Calculated properties

We ran r2SCAN+rVV10 on cubic antiperovskite Ba3SnO and found that its calculated band gap including spin-orbit coupling is 0.00 eV.